Computed values

Formula, Space group, Case, Theory, Remark, Result
Si(001)-(2×1):Cl, -, "reaction GeH2(g) + Cl* → GeH2Cl* (insertion in a surface bond) at a surface Si atom, 2.36 nm² simulation cell", ωB97M-V//r2SCAN+rVV10 with a CCSD(T) cluster correction, not checked against measurements, transition-state energy relative to the adsorbed state 0.12 eV; apparent barrier referenced to separated reactants -0.23 eV; ΔE‡_rev 1.56 eV; overall kinetic barrier (largest cumulative energy climb between any state and a later one) 0.12 eV
low-density non-crystalline InGaZnO4 (mass density 5.53 g/cm³), -, "O atom (neighbours Ga at 2.00 Å (which has 5 O), In at 2.11 Å (4 O), Zn at 2.14 Å (4 O), In at 2.26 Å (5 O); 2.76 Å from the defect) at an O vacancy (charge +2; the missing O was bonded to 2 In, 1 Ga and 1 Zn; nearest metals Ga at 2.0 Å, Zn at 2.0 Å, In at 2.2 Å, In at 2.7 Å and In at 2.8 Å)", r2SCAN ΔSCF, "not checked against measurements; a learned potential made the glass; without the cell's charged background, about 0.2 eV higher per unit of positive charge", ΔBE(O 1s) relative to the O mean in the defect-free film 0.38 eV
amorphous SiO2 with 4.1 OH/nm², -, "band of the O-H stretch of OH bonded to Si (one mode per cell) at the reacting site after the step O-H* + O-Hf(NEtMe)3* → (O)2Hf(NEtMe)2* + HNEtMe (earlier: Hf(NEtMe)4 binds at O-H and loses NEtMe as HNEtMe), slab model with a cell area of 1.5 nm²", r2SCAN+rVV10, "not checked against measurements; one small patch, and a learned potential made the glass; the product may have lower forms", IR band intensity per simulation cell (electric field along the surface normal) 0.6 km/mol
amorphous In-Zn oxide (In:Zn = 2:1), -, "Zn atom (bonded to 5 O; to 4 O without the defect; 2.00 Å from the defect) at an O vacancy (charge +2; the missing O was bonded to 1 In and 3 Zn; nearest metals Zn at 2.0 Å, Zn at 2.0 Å, Zn at 2.3 Å, In at 2.7 Å and In at 3.3 Å)", r2SCAN, "not checked against measurements; a learned potential made the glass; without the cell's charged background, about 0.2 eV higher per unit of positive charge; with the core hole its sign may differ", "initial-state Zn 1s core-level binding energy shift relative to the Zn average in the defect-free film 0.36 eV; Zn 1s binding energy shift in the initial-state approximation, relative to the same atom without the defect 0.05 eV"
C, Fd-3m, "boron–vacancy pair (BC–VC), global-minimum configuration found for each charge state", r2SCAN, -, "relaxation volume of the defect with charge +1, electron chemical potential at the VBM 1.6 Å³; relaxation volume at charge +1, Fermi level at the bottom of the conduction band 2.5 Å³; rate of change of the formation energy with equibiaxial tensile strain in (001), charge +1, Fermi level at the top of the valence band -82 meV/%; strain derivative of the defect formation energy for uniaxial stress along [110] (tensile strain positive), charge state +1, E_F at the VBM, minimum over defect orientations -64 meV/%; formation energy change per unit tensile strain under [110] uniaxial stress, highest value over orientations, q = +1, E_F at the valence band maximum -17 meV/%"
non-crystalline In-Zn oxide of metal composition In:Zn = 1:2, -, "In atom (bonded to 4 O; to 6 O without the defect; 2.64 Å from the defect) at an O vacancy holding two H (charge 0; as two H on metals; the missing O was bonded to 4 In; nearest metals In at 2.3 Å, In at 2.6 Å, In at 2.6 Å, In at 2.8 Å and Zn at 3.0 Å)", HSE06 on r2SCAN geometries, "such values missed their lab check, which had only other elements; a learned potential made the glass", indium-115 quadrupolar coupling C_Q 251 MHz
"SiF2 on fluorinated m-HfO2(-111), surface F density 18.3 × 10¹⁴ cm⁻²", -, molecularly adsorbed at 0.76 per nm², r2SCAN+rVV10, "the surface is metastable, as it has a lower form; a bond of the surface opens", "min. d(F–Hf), adsorbate F to surface Hf 2.18 Å; min. d(Si–F), adsorbate Si to surface F 1.92 Å; largest Δr(Si–F) upon adsorption 0.185 Å"
clean Mo(110), -, "reaction MoO2(acac)2 → C10H13MoO6* + H* (by C-H scission; MoO2(acac)2 = bis(acetylacetonato)dioxomolybdenum) at a full inhibitor layer of acetic acid (bound by AcOH → C2H3O* + O* + ½ H2; 3.9 per nm²), less one molecule per cell,, cell footprint 1.54 nm², gas pressure set to 10 Pa", transition-state theory on optB88-vdW//r2SCAN+rVV10, not checked against measurements; with estimated vibrations, "Arrhenius activation energy at 250 °C, relative to the adsorbed state 1.06 eV; log10 of the rate constant from the adsorbed state in s⁻¹ at 250 °C 2.8; log10 of the reaction probability at 250 °C 0.0"
bare Ru(0001), -, "dichlorobis(cyclopentadienyl)hafnium adsorbed on a full inhibitor layer of aniline (bound by aniline → C6H6N* + ½ H2; 1.9 per nm²), less one molecule per cell,, 1.57 nm² cell", transition-state theory on optB88-vdW//r2SCAN+rVV10, not checked against measurements; with estimated vibrations, Arrhenius activation energy of molecular desorption at 250 °C 1.44 eV; base-10 logarithm of the rate constant for desorption of the intact molecule in s⁻¹ at 150 °C 2.0; base-10 logarithm of the rate constant for desorption of the intact molecule in s⁻¹ at 250 °C 5.3; base-10 logarithm of the rate constant for desorption of the intact molecule in s⁻¹ at 350 °C 7.5
clean α-Al2O3(0001) surface, -, "ordered monolayer of the carboxylic acid C13H10O2 (R-COOH → RCOO* + H*, R = biphenyl-4-yl, H* on a surface anion)", rev-vdW-DF2, this kind of calculation missed its lab check, "energetically most favorable coverage on a per-molecule basis (out of 2.56, 3.41 and 5.11) 3.41 molecules/nm²"
the aqueous reaction H2O2 + Ge(OH)3(OGeF3) → GeF3(OOH) + Ge(OH)4, -, "undissociated molecules at 1 mol/L in pure water, no explicit solvent", ωB97M-V/SMD//B3LYP-D4, checked against only a few measurements, ΔG_rxn at 25 °C 24.4 kJ mol⁻¹; ΔE_rxn (electronic) 31.9 kJ mol⁻¹
gaseous Ni(CO)2(NMe3), -, name: dicarbonyl(trimethylamine)nickel, binary-encounter-Bethe (BEB) theory on Hartree-Fock orbitals with an ωB97M-V threshold, not checked against measurements; its ionization threshold is unsure; Hartree-Fock's electronic state may differ from DFT's, Maxwellian electron-impact ionization rate coefficient at T_e = 2 eV 4.8e-16 m³/s; Maxwellian electron-impact ionization rate coefficient at T_e = 3 eV 2.9e-15 m³/s; Maxwellian electron-impact ionization rate coefficient at T_e = 5 eV 1.8e-14 m³/s; Maxwellian electron-impact ionization rate coefficient at T_e = 10 eV 1e-13 m³/s
NH2/NH-terminated β-Si3N4(0001) with 6.0 NH2 nm⁻² and 6.0 NH nm⁻², -, "Al atom (bonded to 3 N, and to N of the surface) of intact adsorbed Al(NMe2)3, surface coverage 0.67 nm⁻²", r2SCAN ΔSCF on r2SCAN+rVV10 geometries, "its lab check passed, but had no case like this; its calibration, in a metal, may not carry over", "E_B(Al 2p3/2) (adsorbate-free surface E_vac = 0, calibrated to one experimental line) 76.64 eV"
"SiBr2I2* on Si-terminated TiSi2(021) (C49 phase, cell with a < c < b)", -, -, rev-vdW-DF2, "some starts fell apart, so it may be short-lived", vibrational zero-point energy change accompanying adsorption 0.01 eV; net Bader charge of the adsorbate -0.03 e; ΔΦ_ads at an area of 1.36 nm² per adsorbate -0.09 eV; top harmonic vibrational frequency of the adsorbed species 450 1/cm
c-In2O3, -, "defect pair of hydrogen in an interstitial position and an oxygen interstitial (H_i–O_i), charge +1, C1 symmetry, local vibrational mode: the 2nd highest of 4, a bend or wag of H across its bond to O", r2SCAN, -, ν_harm 1362 1/cm; vibrational wavenumber in the harmonic approximation using a cell with 80 sites and a single k point 1363 1/cm; wavenumber ν̃ in the harmonic approximation for ²H on the defect's H site 970 1/cm
monoclinic ZrO2, P21/c, "substitutional copper impurity at the zirconium site (CuZr), charge +1, spin 1, about C1 symmetry, nucleus: O with 3 Zr at 2.04 to 2.19 Å, 2.85 Å from the atom with the most spin", DD-PBE0 on HSE06 geometries, "a lower, rearranged state exists", Fermi contact hyperfine coupling a_iso of ¹⁷O -2.20 MHz; ¹⁷O axial hyperfine parameter b with A∥ = a + 2b -2.47 MHz; C_Q(¹⁷O) 1.51 MHz; N↑ − N↓ in the atom's Voronoi cell 0.027 electrons
Ru_Ti substitutional defect in amorphous Ru50Ti50, -, averaged over sites, RPBE on r2SCAN geometries, not checked against measurements; a learned potential made the glass; only 1 site gave a value, site-substitution energy against elemental bulk Ru and Ti 0.81 eV
reaction Ti(Cp)* + H* → Ti* + CpH* on N/Ti-terminated TiN(100), -, -, optB88-vdW//rev-vdW-DF2, the same calculation in rev-vdW-DF2 missed its lab check; a lower minimum lies just before the saddle, "E_TS − E_IS, with the reactants adsorbed separately as the initial state 2.12 eV"
CH2CCHC* fragmentation step giving CH2C* + CHC* on an Ir(111) slab, -, -, RPBE//rev-vdW-DF2, not checked against measurements, reaction energy with each species adsorbed separately 0.24 eV
amorphous Ga2O3, -, "O atom (bonded to 3 Ga; 2.83 Å from the defect) at interstitial H (charge +1; as a hydroxyl; nearest metals Ga at 2.4 Å, Ga at 2.5 Å, Ga at 2.5 Å, Ga at 2.7 Å and Ga at 2.8 Å)", LAK on r2SCAN geometries, such values missed their lab check; a learned potential made the glass, ¹⁷O quadrupole coupling C_Q (eQV_zz/h) 5.40 MHz
added sodium atom in amorphous SiO2 with OH/Si = 1/6, -, "q = +1, E_F = E_g/2 above the VBM, average of the lowest-energy sites of all cells", r2SCAN, not checked against measurements; the glass is a bond-switching model, E_sol (ref. bulk Na) -2.19 eV; solution energy referenced to the isolated Na atom -3.27 eV
gaseous SF2⁺, -, "doublet, cation of: sulfur difluoride", ωB97X-D3(BJ), -, zero-point energy correction 0.152 eV
gas-phase dissociative ionization e⁻ + n-C5H12 → CH3CH2CHCH2CH3 + H⁺ + 2 e⁻, -, parent molecule: pentane, ωB97M-V//ωB97X-D3(BJ), -, 0 K thermochemical threshold energy 17.61 eV
4H-SiC, -, "substitutional boron impurity at the carbon site (BC), quasi-cubic C site, spin moment 1 μB in charge state 0 and 0 μB in charge state -1", r2SCAN, -, generalised configuration coordinate offset ΔQ between the 0 and -1 charge states 0.69 amu^½ Å; maximum atomic displacement between charge states 0 and -1 0.06 Å